First-principles data

## tantalum ruthenium germanide (TaRuGe) (Pnma, no. 62)
vdW-DF3-opt2 results
remark: doubtful: it includes the strain energy of another functional's geometry
formation energy: -0.35 eV/atom

## anti-CdI2-type dititanium oxide
PBEsol results
formation energy: -1.93 eV/atom

## Ti4Ag intermetallic (I4/mmm, no. 139)
r2SCAN+D3(BJ) results
formation energy: 0.01 eV/atom

## NbNiPd intermetallic (Pmmm, no. 47), superlattice, 1/1 stacking
SevenNet-l3i5 (machine-learned potential) results
formation energy: -0.33 eV/atom

## SrAlBi2 intermetallic (P4/mmm, no. 123)
PET-MAD-S 1.6 (machine-learned potential) results
formation energy: -0.33 eV/atom

## YInO3 (yttrium indium oxide) (P6_3/mmc, no. 194)
LDA results
remark: doubtful: it includes the strain energy of another functional's geometry
formation energy: -2.93 eV/atom

## NiPtCu6 intermetallic (P4/nmm, no. 129), superlattice, 2/2 stacking
r²SCAN results
formation energy: -0.06 eV/atom

## ordered Mo0.75W0.25SSe (Pm, no. 6)
r2SCAN+rVV10 results
remark: doubtful: it includes the strain energy of another functional's geometry
formation energy: -0.87 eV/atom

## ordered Zn0.5Hg0.5AsP (C2, no. 5), superlattice, 1/1 stacking
PET-OMAD-S (machine-learned potential) results
formation energy: -0.01 eV/atom

## Ta6AgAu intermetallic (P4/mmm, no. 123), superlattice, 1/1 stacking
rSCAN results
remark: doubtful: it includes the strain energy of another functional's geometry
formation energy: 0.09 eV/atom

## Mo2RhCo intermetallic (P4/mmm, no. 123)
PBEsol results
formation energy: -0.09 eV/atom

## ordered HfTiTe1.5Se1.5 (P-1, no. 2), superlattice, 2/2 stacking
r²SCAN results
remark: doubtful: it includes the strain energy of another functional's geometry
formation energy: -1.10 eV/atom

## NaLaNiCuAs2 (P-6m2, no. 187), superlattice, 2/2 stacking
AM05 results
formation energy: -0.63 eV/atom

## Dy2VAsO8 (I-4m2, no. 119), superlattice, 1/1 stacking
PBEsol results
formation energy: -2.69 eV/atom

## zirconium niobium nitride (ZrNb2N) (P4/nmm, no. 129)
PBEsol results
formation energy: -0.94 eV/atom

## Zr2Fe intermetallic (I4/mmm, no. 139)
LDA results
formation energy: -0.16 eV/atom

## PtRhCo8 (P21/m), 2 + 2 superlattice
PBEsol results
formation energy: 0.02 eV/atom

## W2Pd4CdAu intermetallic (R-3m, no. 166), superlattice, 2/2 stacking
PBEsol results
formation energy: -0.04 eV/atom

## Hf2Zr2C (P4/mmm), 3 + 3 superlattice
r²SCAN results
formation energy: -0.32 eV/atom

## Sr3Ca3SeTeS4 (C2, no. 5), superlattice, 2/2 stacking
PET-OMat-S (machine-learned potential) results
formation energy: -2.02 eV/atom

## hafnium zirconium zinc nitride (HfZrZnN) (C2/m, no. 12), superlattice, 2/2 stacking
SG4 results
remark: doubtful: it includes the strain energy of another functional's geometry
formation energy: -1.11 eV/atom

## HfZrAl3 intermetallic (Cc, no. 9), superlattice, 2/2 stacking
MACE-MPA-0 (machine-learned potential) results
formation energy: -0.47 eV/atom

## CuAgAs2S2 (P21/c), 2 + 2 superlattice
HSE06 results
remark: doubtful: it includes the strain energy of another functional's geometry
formation energy: -0.18 eV/atom

## ScHBr2 (P6_3/mmc, no. 194)
vdW-DF-C09 results
remark: doubtful: it includes the strain energy of another functional's geometry
formation energy: -1.86 eV/atom

## AuGaS2 (I-42d)
PBEsol results
formation energy: -0.38 eV/atom

## Li2SiS3 (Cc, no. 9)
PBEsol results
formation energy: -1.07 eV/atom

## rubidium zinc arsenide (RbZnAs) (P6_3/mmc, no. 194)
HSE06 results
formation energy: -0.53 eV/atom

## MoCoIr2 (P4/mmm)
PBEsol results
formation energy: -0.18 eV/atom

## Ag3In intermetallic (I4/mmm, no. 139)
r²SCAN results
formation energy: -0.05 eV/atom

## GePbC (I4_1md, no. 109)
LDA results
remark: doubtful: it includes the strain energy of another functional's geometry
formation energy: 1.01 eV/atom

## barium lithium copper oxide (BaLiCuO2) (P-4m2, no. 115), superlattice, 2/2 stacking
MS2 results
remark: doubtful: it includes the strain energy of another functional's geometry
formation energy: -1.74 eV/atom

## HfS2 (hafnium disulphide) (P6_3/mmc, no. 194)
rev-vdW-DF2 results
formation energy: -1.51 eV/atom